We ran r²SCAN+rVV10 on the reaction Si-H* + Si2Cl6 → Si-Si(SiCl3)Cl2* + HCl (ligand exchange on a hydrogen-ended surface; SiCl3 = trichlorosilyl) on 4H-SiC(0001), with one H on each top Si atom (0.98 nm² cell) (remark: on the hexagonally stacked one of this polytype's two terraces) and found that its Hirshfeld charge on the reacting Cl atom in the transition state is -0.12 e, its energy of the slab's highest occupied state with respect to vacuum after reaction and desorption of any gaseous byproduct is -6.70 eV, its vacuum-referenced LUMO level of the slab after the step and desorption of any gaseous product is -3.88 eV and its Δμz per cell (z outward, surface after the step minus surface before, any gaseous product removed) is -0.31 e Å.